{"formula": "H-passivated Si(111) with a single H on every outermost Si atom", "case": "reaction Si-H* + AlCl3 → Si-AlCl2* + HCl (ligand exchange on a hydrogen-ended surface), calculated in a cell of 1.15 square nanometers", "xc": "r2SCAN+rVV10", "Al–Si interatomic distance for the new bond in the product structure [Å]": 2.42}
{"formula": "reaction step from Al(CH3)3* and WF6* to Al(CH3)3F* and WF5* on the W(110) facet", "xc": "harmonic transition-state theory on r2SCAN+rVV10//rev-vdW-DF2", "remark": "the same calculation in rev-vdW-DF2 missed its lab check on barriers; a pose with a barely broken bond is lower; no saddle, as the path falls straight to the products; further bonds break past the saddle", "common logarithm of the rate constant of the back reaction in s⁻¹ per site, at 300 °C and unit coverages": -2.2}
{"formula": "alpha-quartz SiO2", "sg": "P3221", "case": "C on Si's site next to F on O's site, charge 0, spin 1/2, about C1 symmetry", "xc": "PBEsol on HSE06 geometries", "combined contribution of all carbon atoms to the net spin magnetisation [electrons]": 0.63, "combined contribution of all fluorine atoms to the net spin magnetisation [electrons]": 0.00, "combined contribution of all oxygen atoms to the net spin magnetisation [electrons]": 0.34, "combined contribution of all silicon atoms to the net spin magnetisation [electrons]": 0.03}
{"formula": "gas-phase dissociative electron attachment e⁻ + Nb(NtBu)F3 → NbF3⁻ + NtBu", "xc": "r2SCAN-D4//ωB97X-D3(BJ)", "remark": "not checked against measurements; a ground state's spin is unsure", "0 K thermochemical threshold energy [eV]": 4.70}